## Li2BaNpF8 [No. 5]
DFT-r2SCAN results
E_hull: 22 meV/atom
cohesive energy: 5.16 eV atom⁻¹
crystallographic density D_x: 5.32 g/cm^3
formation energy per atom including spin-orbit coupling: -3.775 eV atom⁻¹

## C7H6BrCl [No. 33]
r2SCAN+rVV10 shifted to the HSE06 gap results
n_∞: 1.80
electronic part of the relative permittivity (ε_el): 3.24
real refractive index (589 nm): 1.85
birefringence in the long-wavelength limit: 0.227
birefringence at 589 nm: 0.259
V-number: 23

## NaLiBa2Br6 [P21/c]
r2SCAN+rVV10 results
average Na Bader charge: 0.86 e
average Li Bader charge: 0.91 e
average Ba Bader charge: 1.58 e
average Br Bader charge: -0.82 e

## Hf3Pt4Si4 [No. 71]
DFT-r2SCAN results
DOS at E_F with SOC: 0.16 per eV per atom
cohesive energy including spin-orbit coupling: 6.20 eV atom⁻¹

## ScRh2Si2 [No. 139]
DFT-r2SCAN results
N_3d(E_F) of Sc in states/(eV·Sc atom): 0.77
N_4d(E_F) of Rh in states/(eV·Rh atom): 0.33
N_3p(E_F) of Si in states/(eV·Si atom): 0.21

## SrAuGa2Al [No. 44]
DFT-r2SCAN results
formation energy: -0.60 eV atom⁻¹

## Ca6PN2 [No. 12]
DFT-r2SCAN results
ħω_p: 0.20 eV
r.m.s. Fermi speed: 1.23 ×10⁵ m/s
lowest Drude plasma frequency: 0.17 eV
maximum plasma frequency: 0.24 eV
transport spin polarization: -33 %

## YScZn3 [No. 12]
DFT-r2SCAN results
minimum Zn–Zn interatomic distance: 2.59 Å
NN Sc–Zn separation: 2.79 Å
NN Y–Zn separation: 2.99 Å

## TiTa3Cr8 [No. 156]
DFT-r2SCAN results
3d-projected electron count per Ti site in the occupied bands: 2.8
DOS-weighted average of E − E_F over occupied Ti 3d states: -1.78 eV
5d-projected electron count per Ta site in the occupied bands: 3.9
DOS-weighted average of E − E_F over occupied Ta 5d states: -2.38 eV
3d-projected electron count per Cr site in the occupied bands: 5.2
DOS-weighted average of E − E_F over occupied Cr 3d states: -2.06 eV

## LaY3N4 [No. 13]
DFT-r2SCAN results
valence-band separation E_v1 − E_v2: 0.00 eV

## KCuVCl5 [No. 15]
r2SCAN+U results
formation energy: -1.46 eV atom⁻¹

## YNi2B2C (yttrium nickel borocarbide) [No. 139]
DFT-r2SCAN results
Y-site V_zz: 6.95 ×10²¹ V/m²
Y quadrupolar asymmetry parameter η_Q: 0.00
Ni-site V_zz: 2.48 ×10²¹ V/m²
Ni quadrupolar asymmetry parameter η_Q: 0.00
Ni NQCC (absolute value): 9.73 MHz
position of the highest-frequency peak in the nickel NQR spectrum: 4.86 MHz